First-principles data

[r2SCAN] BaCuZn₄ in C2/m: permittivity at 633 nm (ε1) = -6.6, permittivity at 633 nm (ε2) = 26
[r²SCAN+rVV10] Tl3Bi2NpSe6 in C2/m: mean Bader charge (Tl) = 0.55 e, mean Bader charge (Bi) = 1.14 e, mean Bader charge (Np) = 1.78 e, mean Bader charge (Se) = -0.96 e